Computed values

An N atom (bonded to 2 C and Si, and to Ga of the surface) of intact adsorbed SiH2(NEt2)2 on non-crystalline InGaZnO₄ carrying 6.9 OH per nm² of surface (at a coverage of 0.43/nm²) was studied in PBEsol ΔSCF on r²SCAN+rVV10 geometries (remark: not checked against measurements; one small patch, and a learned potential made the glass; the surface is metastable, as it has a lower form; at best metastable, as a reacted form is lower; a bond of the surface opens), where its core-level N 1s binding-energy shift (relative to N bonded to 2 C and Si in gaseous SiH2(NEt2)2) equals -0.04 eV. Within r²SCAN ΔSCF on r²SCAN+rVV10 geometries, an N atom (in C9H17N2O3Zr; bonded to 2 C and Zr, and to Zr of the surface; one of 2 alike) of the adsorbed product of the step O-Zr(C5H5)(NMe2)2* + O3 → O-Zr(NMe2)2(C5H5O3)* (earlier: ZrCp(NMe2)3 binds at O-H and loses NMe2 as HNMe2) on monoclinic ZrO₂(1̄11) hydroxylated to 4.5 bridged OH groups/nm² (at a coverage of 0.75/nm²) (remark: not checked against measurements; the product may have lower forms) is found to have a core-level N 1s binding-energy shift (relative to N bonded to 2 C and Zr in gaseous ZrCp(NMe2)3, a mean over 3 such atoms) of -0.22 eV, an initial-state part of the N 1s shift (relative to N bonded to 2 C and Zr in gaseous ZrCp(NMe2)3, a mean over 3 such atoms) of 0.79 eV and a final-state (screening) part of the N 1s shift (relative to N bonded to 2 C and Zr in gaseous ZrCp(NMe2)3, a mean over 3 such atoms) of -1.01 eV. Within r²SCAN ΔSCF on r²SCAN+rVV10 geometries, an N atom (bonded to H and 2 C, and to Hf of the surface) of intact adsorbed HNEt2 on non-crystalline HfO₂ carrying 6.7 OH per nm² of surface (at a coverage of 0.84/nm²) (remark: not checked against measurements; one small patch, and a learned potential made the glass) is found to have a core-level N 1s binding-energy shift (relative to N bonded to H and 2 C in gaseous HNEt2) of -0.13 eV, an initial-state part of the N 1s shift (relative to N bonded to H and 2 C in gaseous HNEt2) of 1.35 eV and a final-state (screening) part of the N 1s shift (relative to N bonded to H and 2 C in gaseous HNEt2) of -1.48 eV. An N atom (bonded to H and 2 Si, and to Ge of the surface) of intact adsorbed SiMe3(NHSiMe3) on pristine p(2×2)-reconstructed Ge(100) with buckled dimers (at a coverage of 0.78/nm²) was studied in PBEsol ΔSCF on r²SCAN+rVV10 geometries (remark: not checked against measurements), where its core-level N 1s binding-energy shift (relative to N bonded to H and 2 Si in gaseous SiMe3(NHSiMe3)) equals 0.56 eV.